Formula	Symmetry	System	Theory	Calculated band gap [eV]
InGaAlP3	P3m1	-	DFT-HSE06	1.64
K2AuMnF6	Fm-3m	at the lattice parameters of K2AgMnF6	DFT-PBEsol	0.00
LuTaO4	P-4m2	-	DFT-PBEsol	2.11
ordered InGa0.5Al0.5O3	R3	(0001) plane strained biaxially by +2%	r2SCAN+D4	2.62
Pb2Nb2O7 pyrochlore	-	(001) plane strained biaxially by -1.6%	HSE06@PBE	2.43
Sc4InAlN6	C2/m	+1% axial strain in the [001] direction	DFT (LDA)	0.81
Mg3S2Se	P-3m1	(11-20) plane strained biaxially by -2%	HSE06@PBE	2.93
ordered Ba0.5Sr0.5ZrO3	Amm2	-	HSE06@PBE	5.16